First-principles data

r2SCAN run on an NbOI2-type monolayer of TaOBrI (Br and I on alternate bridges, with the metals paired across Br), relaxed from a polar start (remark: the same calculation in r2SCAN+rVV10 missed its lab check; it has no polar well) finished: polar displacement of the metals along the metal-oxygen chain axis = 0.000 Å